First-principles data

When a defect pair of tin substituting for gallium and a gallium vacancy in wurtzite gallium nitride (#186) (charge -1, spin 1/2, about C1 symmetry, nucleus: Ga with 4 N at 1.92 to 1.96 Å, 1.92 Å from the atom with the most spin, the lower in isotropic coupling's size of 2 such) is calculated with r²SCAN on HSE06 geometries (remark: the isotropic part lacks core polarization; in a test radical the isotropic part was over 25% off the all-electron value), the isotropic hyperfine parameter a(⁶⁹Ga) is -103 MHz and the axial hyperfine coupling constant b of ⁶⁹Ga (with A∥ = a + 2b) is 1.20 MHz.